First-principles data

At the r2SCAN + spin-orbit coupling level, holes in MoO2F2 (Cmcm) shows a S (300 K, doping 1e+18 cm⁻³) of 667 μV/K, a S (300 K, doping 1e+19 cm⁻³) of 468 μV/K, a S (300 K, doping 1e+20 cm⁻³) of 270 μV/K and a S (300 K, doping 1e+21 cm⁻³) of 82 μV/K.
At the HSE06 + spin-orbit coupling level, electrons in the conduction band of orthorhombic selenium (C222₁) shows a (S²σ/τ)_max at T = 300 K of 18 ×10¹⁰ W/(m K² s), a (S²σ/τ)_max at T = 600 K of 55 ×10¹⁰ W/(m K² s) and a (S²σ/τ)_max at T = 900 K of 89 ×10¹⁰ W/(m K² s).
At the r2SCAN + spin-orbit coupling level, electrons in the conduction band of trigonal Ca₅Nb₄O₁₅ (P3̄m1) shows a (S²σ/τ)_max at T = 300 K of 20 ×10¹⁰ W/(m K² s), a (S²σ/τ)_max at T = 600 K of 43 ×10¹⁰ W/(m K² s) and a (S²σ/τ)_max at T = 900 K of 56 ×10¹⁰ W/(m K² s).
At the HSE06 + spin-orbit coupling level, electrons in AgGaSeS (Cc) shows a S (600 K, doping 1e+18 cm⁻³) of -348 μV/K, a S (600 K, doping 1e+19 cm⁻³) of -166 μV/K and a S (600 K, doping 1e+20 cm⁻³) of -51 μV/K.
At the DFT (r2SCAN) level, orthorhombic CsNa₃P₄O₁₂·4H₂O (Imm2) shows a specific heat at constant volume at 298 K of 0.819 J/(g K).
According to DFT (r2SCAN), Ba4Ir3TaO12 (R-3m) (at 300 K) has a phonon frequency at which cumulative κ_lat reaches 50% of the total of 60 cm-1 and a phonon frequency at which cumulative κ_lat reaches 90% of the total of 229 cm-1.
According to HSE06 + spin-orbit coupling, free holes in monoclinic GaSnF₅ (C2/c) has a S (900 K, doping 1e+18 cm⁻³) of 825 μV/K, a S (900 K, doping 1e+19 cm⁻³) of 627 μV/K, a S (900 K, doping 1e+20 cm⁻³) of 428 μV/K and a S (900 K, doping 1e+21 cm⁻³) of 226 μV/K.
At the DFT (r2SCAN) level, orthorhombic KVO₂(SO₄) (P2₁2₁2₁) (remark: signs depend on the cell's orientation) shows a piezoelectric matrix element d14 (strain-charge form) of -3.5 pC/N, a piezoelectric matrix element d25 (strain-charge form) of -4.5 pC/N and a piezoelectric matrix element d36 (strain-charge form) of -5.0 pC/N.